First-principles data

HSE06 on r2SCAN geometries run on amorphous In-Ga-O with In:Ga = 3:1, O atom (neighbours In at 2.12 Å (which has 5 O), In at 2.16 Å (5 O), In at 2.27 Å (5 O), In at 2.34 Å (4 O); 3.14 Å from the defect) at an O vacancy with one H 2.3 Å away (charge -1; as H on metal; the missing O was bonded to 4 In; the metals nearest to the vacant site are Ga at 1.6 Å, In at 2.2 Å, In at 2.3 Å, In at 2.6 Å and In at 3.7 Å) (remark: such values missed their lab check; a learned potential made the glass; it may ionize in a larger cell; metals trap two of the electrons, and in HSE06 such forms are almost never as stable as charge +1) finished: C_Q(¹⁷O) = -2.41 MHz, EFG asymmetry parameter η = 0.73
r²SCAN run on trigonal Pt₂Al₃ in P-3m1, freestanding [10-10]-oriented nanowire, 0.75 nm in diameter,, 20 atoms per repeat, as Al12Pt8 (remark: not checked against measurements; partly reconstructed from the ideal cut; a lower structure may have been missed) finished: E − E_bulk per atom at 0 K = 1.015 eV atom⁻¹, surface excess energy based on nominal area at 0 K = 1.91 J/m^2
r²SCAN run on hexagonal tungsten carbide (WC) in P-6m2, diffusion of interstitial Br, at rest Br takes a site of C and pushes that atom out, at the highest saddle for diffusion in three dimensions, Br next to 3 C and 4 W finished: lowest of the three local vibrational mode energies of Br (host atoms fixed) = 28 meV, Br LVM energy (middle of 3 modes, fixed host) = 48 meV, vibrational quantum hν of Br in a rigid host (stiffest of three modes) = 52 meV
HSE run on magnesium oxide (MgO), Vac_Mg-Ti_Mg, in its lowest form at each charge (remark: not checked against measurements) finished: E(-1/0) - E_VBM = 3.96 eV, pressure coefficient of the (0/-1) transition level relative to the valence band maximum = 14 meV/GPa, pressure derivative of the (0/-1) level depth below the conduction-band minimum = 50 meV/GPa